Calculated properties

| Crystal | Symmetry | Case | Functional | Remark | Result |
|---|---|---|---|---|---|
| Cu | Fm-3m | free-standing 0.72 nm thick (100) film, 4 atomic layers, with 7.8 H atoms/nm² adsorbed in an ordered layer on the top face | RPBE on rescaled r²SCAN geometries | this method missed its lab check on elements' work functions | average work function of the top and bottom surfaces 4.40 eV |
| α-cristobalite SiO2(101) with 4.9 Si-CH3 per nm² | - | surface Si atom (bonded to 3 O, and to F of the adsorbate; 2.3 Å below the adsorbate-free surface's top heavy atom) beside reacted ClF3 (split into ClF (with no bond to the surface), CH3F (with CH3 from the slab, with no bond to the surface) and F (on Si)), coverage 0.61 per nm² | r²SCAN on r²SCAN+rVV10 geometries | other products may be lower | Bader effective charge of silicon in the ground state 3.24 e; Si Bader charge (core-hole state, incl. hole charge) 3.54 e |
| Cu₂Al₃ | No. 164 | Cu–vacancy pair on the Al sublattice | RPBE | the same calculation in r2SCAN missed its lab check on diffusion in compounds; its lowest form is Cu vacancy plus 2 × Cu on Al's site | effective defect formation energy in the stoichiometric compound at 300 °C 0.17 eV |
| polar orthorhombic (Pca21) ZrO2 with Cd on 3.12% of the cation sites and compensating vacancies on 1.56% of the O sites | - | stress-free, one quasi-random Zr31CdO63 cell, lowest unconstrained path found for polarization reversal in 32 formula units | HSE06 on r²SCAN+rVV10 geometries | - | calculated E_gap (at the transition state) 5.15 eV |
| rutile SnO₂(110), hydroxylated with 4.7 terminal OH/nm² and 4.7 bridging OH/nm² | - | reaction O-InMe2* + H2O → O-InMe(OH)* + CH4 (co-reactant's ligand exchange; following O-H* + InMe3 → O-InMe2* + CH4; the grafted In is bonded to one O and one OH of the surface), periodic surface cell, 1.29 nm² | HSE06-D3(BJ)//r²SCAN+rVV10 | r2SCAN+rVV10 missed its lab check on barriers; a lower path may exist; sensitive to the slab's thickness | transition-state energy relative to the adsorbed state 1.23 eV; E_TS − E(separated reactants) 0.50 eV; reverse activation energy from the adsorbed products 1.59 eV |
| freestanding (101)-oriented HfO₂ thin film 4 cation layers thick, cut from the ferroelectric orthorhombic Pca2_1 phase | - | P_s along c, 1×2 surface mesh, O²⁻ added to and removed from the positive and negative faces respectively, 1 each per 73 Å² cell | r²SCAN+rVV10 | the same calculation in HSE06 missed its lab check; it may have no barrier to the lower form; only metastable; the k-mesh can miss a band edge | bulk-referenced ionization potential of the positively polarized surface 7.03 eV; E_vac − E_VBM(bulk) at the negative polar surface 7.05 eV |
| non-crystalline InGaZnO₄ | - | O atom (bonded to 1 Ga and 3 Zn; 2.68 Å from the defect) at an O vacancy (charge +2; the missing O was bonded to 2 In and 2 Zn; nearest metals Zn at 2.0 Å, In at 2.2 Å, In at 2.5 Å, Zn at 2.6 Å and Ga at 3.1 Å) | LAK on r²SCAN geometries | such values missed their lab check; a learned potential made the glass; includes a lasting rearrangement of the glass | oxygen-17 quadrupolar coupling C_Q -4.39 MHz |
| In₂O₃ (bixbyite), (111) surface, no adsorbates | - | reaction In(acac)3* + 3 H* (on O) → In vacancy holding 3 H + In(acac)3(g) at a top In atom (originally bonded to 5 O), 1.78 nm^2 surface supercell | rev-vdW-DF2//r²SCAN+rVV10 | not checked against measurements; a state may be metastable; crowded by its periodic images | energy to desorb the etch product 2.59 eV |
| hexagonal pentatitanium trisilicide | - | - | rev-vdW-DF2 | - | maximum phonon frequency without non-analytical term correction (NAC) 440 1/cm; ZPE 0.048 eV per atom; vibrational contribution to the molar entropy at 298 K, per mole of formula units 181.5 J/(mol K) |
| HfF4(100) | - | top Hf atom (originally bonded to 6 F) carrying 2 CF3COO (the surface has 2 F fewer), 1.52 nm² cell | r²SCAN+rVV10 | - | net Bader charge on the Hf atom 2.90 e; total Bader charge of the ligands -1.38 e; outward displacement Δz of the hafnium atom -0.01 Å; minimum Hf-surface bond length 2.05 Å; number of unbroken bonds between the Hf atom and the surface 5 |
| aqueous half-reaction [RuF3(H2O)3] + e⁻ ⇌ [RuF3(H2O)3]⁻ | - | - | ωB97M-V/SMD//B3LYP-D4 with 12 explicit outer waters | the method's mean absolute error on like measurements is 0.19 V | standard electrode potential relative to the standard hydrogen electrode (SHE) -0.35 V |
| gas-phase dissociative electron attachment e⁻ + GaMe2(nPr) → GaMe(nPr) + CH3⁻ | - | - | B2GP-PLYP-D3(BJ)//ωB97X-D3(BJ) | not checked against measurements | thermochemical threshold at 0 K 3.23 eV |
| the reaction CHC* → C2* + H* on Ru(0001) precovered with 11.8 F per nm² | - | 1.02 nm² cell | RPBE//rev-vdW-DF2 | not checked against measurements; the layer rearranges into a higher form than its reference, and a lower one may exist | reaction energy with each species adsorbed separately 1.80 eV |
| Si0.5Ge0.5(100), with OH on each dimer's Si and H on its Ge, on alternate sides of the row, after replacing 0.8 OH per nm² by F | - | 1.23 nm^2 surface supercell | rev-vdW-DF2//r²SCAN+rVV10 | one random arrangement of the alloy; r2SCAN+rVV10 missed its lab check on level shifts | ΔE_vac vs. the unmodified surface (referenced to the potential deep in the slab) 0.21 eV |
| K adatom on free-standing monolayer 2H-WSe₂ | - | - | r²SCAN+rVV10 | depends on the cell's size; the carrier is lower when delocalised; such values missed their lab check | (0/-) charge transition level above the VBM 2.16 eV; (0/-) charge transition level below the CBM -0.46 eV; charge-state transition energy E(0/-1) on the absolute vacuum scale -3.19 eV |
| isolated system of one neutral hydrogen atom and one neutral germanium atom | - | lowest-energy electronic solution found, interaction potential in units of the bare nucleus–nucleus Coulomb energy | scalar-relativistic r²SCAN | not checked against measurements | interatomic screening function at 0.6 Å separation 0.0559; interatomic screening function at 0.7 Å separation 0.0390; interatomic screening function at 0.8 Å separation 0.0256; interatomic screening function at 0.9 Å separation 0.0153; interatomic screening function at 1 Å separation 0.00743; interatomic screening function at 1.1 Å separation 0.00158 |
| Si₃N₄/Si(001) interface with a nearby nitrogen vacancy | - | 2.3 Å into a-Si₃N₄ from interface 2, 3 Si neighbors, E_F = E_VBM(Si), N₂ molecule reference | r²SCAN | one site in one model; includes a wider rearrangement of the stack; probably a metastable form; not checked against measurements | defect formation energy in charge state -1 4.23 eV |
| vacancy-compensated Zr-doped rocksalt AlN (Zr on 6.25% and vacancies on 2.08% of all cation sites) | - | fully relaxed, single Al₄₄Zr₃N₄₈ SQS | r²SCAN | the same calculation in r2SCAN+rVV10 missed its lab check | E − E_wz 290.6 meV per formula unit |
| atomic Cl on the (2×1)-reconstructed germanium (100) surface whose dimers each carry one OH and one H, with OH always on the same side of the row | - | coverage of 0.78 nm⁻² | HSE06-D3//r²SCAN+rVV10 | not checked against measurements; the program warned about an electronic state; a self-trapped state could be lower; the gap nearly closes, so it's sensitive to the cell and method | adsorption energy, negative when adsorption is favourable -1.79 eV; E(adsorbate/surface) − E(surface) − ½E(Cl₂) -0.48 eV |
| Mo on Ru's site in amorphous Ru50Ta50 | - | mean over sites | r²SCAN | this method missed its lab check; a learned potential made the glass; only 2 sites gave a value; sites were chosen for an easy hop of the host's atom | relative activation energy for vacancy hopping vs Ru (barrier difference less binding) -0.14 eV |
| Ru₂Si | No. 62 | after r2SCAN structural relaxation, unit cell with b < a < c | LAK | - | Fermi velocity averaged over the Fermi surface 3.40 ×10⁵ m/s |
| interface model of monoclinic HfO₂(001) on a-SiO₂ | - | Si atom (bonded to 4 O at 1.59 to 1.69 Å; 5.5 Å from the defect's centre; 1.2 Å into the amorphous SiO2 from the interface) at interstitial H (charge +1; 0.4 Å into the amorphous SiO2 from the interface) in a stack | r²SCAN ΔSCF on HSE06 geometries | atoms' shifts narrowly missed their lab check; one small model of the interface; the frozen core made Si's shifts 12% too large in test molecules | Si 2p chemical shift from the average binding energy in the bulk-like region of the amorphous SiO₂ in the absence of the defect 0.07 eV |
| organosilicate glass (SiCOH) with one methyl group to three Si (modelled as Si30C10O55H30) | - | reaction Si-CH3 + HCl → Si-Cl + CH4 of one molecule with one Si-CH3 bond, at one 1.83 Å bond picked as typical, with the attacked Si bonded to 3 O and 1 C, and the leaving C to 3 H and 1 Si at angles of 110°, 110° and 112° to the bond | rev-vdW-DF2 on r²SCAN+rVV10 geometries | barely checked against measurements; the glass is a bond-switching model; probably about 0.2 eV too low, to judge by coupled cluster on molecules | relative TS energy ΔE_TS (w.r.t. the gas-phase reactant and guest-free glass) 1.73 eV; E_a (from the molecule's lowest state next to the bond) 1.78 eV |
| gas-phase protolysis Ir(EtCp)(chd) + HCOOH → Ir(HCOO)(chd) + EtCpH | - | EtCpH: 1-ethylcyclopentadiene, chd: 1,3-cyclohexadiene | transition-state theory with Eckart tunneling on PBE0-D3(BJ)//ωB97X-D3(BJ) | the same calculation in ωB97M-V missed its lab check on rates | log10 k at 100 °C (high-pressure limit, k in cm³ molecule⁻¹ s⁻¹) -33.8; log10 k at 200 °C (high-pressure limit, k in cm³ molecule⁻¹ s⁻¹) -29.8; log10 k at 300 °C (high-pressure limit, k in cm³ molecule⁻¹ s⁻¹) -27.2; log10 k at 400 °C (high-pressure limit, k in cm³ molecule⁻¹ s⁻¹) -25.3 |